{"compound": "the gas-phase dissociative electron attachment e⁻ + VCl3(NHtBu) → VCl2(NHtBu)⁻ (rearranged) + Cl", "method": "B2GP-PLYP-D3(BJ)//ωB97X-D3(BJ)", "remark": "not checked against measurements; spin-contaminated", "thermochemical threshold energy at 0 K [eV]": 1.05}
{"compound": "gas-phase ion-pair formation e⁻ + Fe(C2Me2)(CO)4 → Fe(C2Me2)(CO)3⁻ + CO⁺ + e⁻", "system": "C2Me2: 2-butyne", "method": "ωB97M-V//ωB97X-D3(BJ)", "remark": "not checked against measurements; the double hybrid and the other functionals disagree", "thermochemical threshold energy at 0 K [eV]": 13.47}
{"compound": "the gas-phase dissociative ionization e⁻ + Hf(NMe2)(OH) → Hf(OH) + NMe2⁺ (rearranged) + 2 e⁻", "method": "CCSD(T)//ωB97X-D3(BJ)", "remark": "not checked against measurements", "thermochemical threshold energy at 0 K [eV]": 9.72}
{"compound": "gas-phase dissociative ionization e⁻ + GaCl2(hfac) → GaCl(hfac)⁺ + Cl + 2 e⁻", "system": "hfac: hexafluoroacetylacetonato", "method": "PBE0-D3(BJ)//ωB97X-D3(BJ)", "remark": "not checked against measurements", "thermochemical threshold energy at 0 K [eV]": 11.62}
{"compound": "the gas-phase dissociative electron attachment e⁻ + SeMe(OtBu) → Se(OtBu)⁻ + CH3", "method": "CCSD(T)//ωB97X-D3(BJ)", "remark": "not checked against measurements", "thermochemical threshold energy at 0 K [eV]": 0.68}
{"compound": "reaction Mn(CF3)(CO)4(g) + e⁻ → Mn(CF3)(CO)3⁻(g) + CO⁺(g) + e⁻", "method": "B2GP-PLYP-D3(BJ)//ωB97X-D3(BJ)", "remark": "not checked against measurements; the double hybrid and the other functionals disagree; spin-contaminated", "thermochemical threshold energy at 0 K [eV]": 14.25}
{"compound": "the gas-phase dissociative ionization e⁻ + ScH(NMe2)2 → ScH(NMe2) + NMe2⁺ (rearranged) + 2 e⁻", "method": "r2SCAN-D4//ωB97X-D3(BJ)", "remark": "not checked against measurements", "thermochemical threshold energy at 0 K [eV]": 9.67}
{"compound": "gas-phase dissociative ionization e⁻ + AsCl2(OiPr) → AsCl2⁺ + OiPr + 2 e⁻", "method": "ωB97M-V//ωB97X-D3(BJ)", "remark": "not checked against measurements", "thermochemical threshold energy at 0 K [eV]": 11.85}
{"compound": "dissociative (e,2e) ionization of gas-phase Co(CO)2(NO)(NH3) to CO⁺ and neutral Co(CO)(NO)(NH3)", "method": "CCSD(T)//ωB97X-D3(BJ)", "remark": "not checked against measurements; some of this molecule's thresholds have a large triples correction", "thermochemical threshold energy at 0 K [eV]": 15.34}
{"compound": "the gas-phase dissociative electron attachment e⁻ + TeMe(NEt2) → Te(NEt2)⁻ + CH3", "method": "CCSD(T)//ωB97X-D3(BJ)", "remark": "not checked against measurements", "thermochemical threshold energy at 0 K [eV]": 0.34}
{"compound": "the gas-phase ion-pair formation e⁻ + Ir(iPr-amd)(C2H4) → Ir(iPr-amd)⁻ (rearranged) + C2H4⁺ + e⁻", "system": "iPr-amd: N,N'-diisopropylacetamidinato", "method": "PBE0-D3(BJ)//ωB97X-D3(BJ)", "remark": "not checked against measurements; includes a large, rough spin-orbit shift; a ground state's spin is unsure", "thermochemical threshold energy at 0 K [eV]": 12.18}
{"compound": "gas-phase dissociative electron attachment e⁻ + AsMe2(tBu) → AsMe2⁻ + tBu", "method": "CCSD(T)//ωB97X-D3(BJ)", "remark": "not checked against measurements", "thermochemical threshold energy at 0 K [eV]": 1.82}
{"compound": "the gas-phase dissociative ionization e⁻ + Hf(OMe)4(py) → Hf(OMe)3(py) + OCH3⁺ (rearranged) + 2 e⁻", "system": "py: pyridine", "method": "r2SCAN-D4//ωB97X-D3(BJ)", "remark": "not checked against measurements", "thermochemical threshold energy at 0 K [eV]": 11.47}
{"compound": "gas-phase ion-pair formation e⁻ + MgCp(vinyl) → MgCp⁺ + C2H3⁻ + e⁻", "method": "CCSD(T)//ωB97X-D3(BJ)", "remark": "not checked against measurements", "thermochemical threshold energy at 0 K [eV]": 9.03}
{"compound": "the gas-phase dissociative ionization e⁻ + MnH(CO)4 → MnH(CO)3⁺ + CO + 2 e⁻", "method": "CCSD(T)//ωB97X-D3(BJ)", "remark": "not checked against measurements; a large triples correction; a ground state's spin is unsure", "thermochemical threshold energy at 0 K [eV]": 8.69}
{"compound": "gas-phase dissociative electron attachment e⁻ + SiCpF3 → SiCpF2⁻ + F", "method": "ωB97M-V//ωB97X-D3(BJ)", "remark": "not checked against measurements", "thermochemical threshold energy at 0 K [eV]": 4.63}
{"compound": "gas-phase ion-pair formation e⁻ + VHEt3 → VEt3⁺ (rearranged) + H⁻ + e⁻", "method": "r2SCAN-D4//ωB97X-D3(BJ)", "remark": "not checked against measurements", "thermochemical threshold energy at 0 K [eV]": 7.65}
{"compound": "gas-phase ion-pair formation e⁻ + Hdmamp → CH3C(CH2)(CH3)OH⁻ + NMe2⁺ (rearranged) + e⁻", "system": "parent molecule: 1-dimethylamino-2-methyl-2-propanol", "method": "PBE0-D3(BJ)//ωB97X-D3(BJ)", "remark": "not checked against measurements", "thermochemical threshold energy at 0 K [eV]": 8.60}
{"compound": "gas-phase dissociative ionization e⁻ + TeH(NMe2) → TeH + NMe2⁺ (rearranged) + 2 e⁻", "method": "PBE0-D3(BJ)//ωB97X-D3(BJ)", "remark": "not checked against measurements", "thermochemical threshold energy at 0 K [eV]": 7.47}
{"compound": "gas-phase dissociative ionization e⁻ + CrO2H(NMe2) → CrO2H⁺ (rearranged) + NMe2 + 2 e⁻", "method": "CCSD(T)//ωB97X-D3(BJ)", "remark": "not checked against measurements; some of this molecule's thresholds have a large triples correction; spin-contaminated", "thermochemical threshold energy at 0 K [eV]": 11.34}
{"compound": "gas-phase dissociative ionization e⁻ + Pt(CO)2(py) → Pt(CO)(py) + CO⁺ + 2 e⁻", "system": "py: pyridine", "method": "r2SCAN-D4//ωB97X-D3(BJ)", "remark": "not checked against measurements", "thermochemical threshold energy at 0 K [eV]": 14.73}
{"compound": "gas-phase ion-pair formation e⁻ + GaCl(NMe2) → GaCl⁻ + NMe2⁺ (rearranged) + e⁻", "method": "r2SCAN-D4//ωB97X-D3(BJ)", "remark": "not checked against measurements", "thermochemical threshold energy at 0 K [eV]": 6.51}
{"compound": "the gas-phase ion-pair formation e⁻ + SiF3(iPr-amd) → SiF3⁻ + iPr-amd⁺ (rearranged) + e⁻", "system": "iPr-amd: N,N'-diisopropylacetamidinato", "method": "B2GP-PLYP-D3(BJ)//ωB97X-D3(BJ)", "remark": "not checked against measurements", "thermochemical threshold energy at 0 K [eV]": 7.91}
{"compound": "gas-phase ion-pair formation e⁻ + W(CO)5(PMe3) → W(CO)4(PMe3)⁻ + CO⁺ + e⁻", "method": "r2SCAN-D4//ωB97X-D3(BJ)", "remark": "not checked against measurements", "thermochemical threshold energy at 0 K [eV]": 14.21}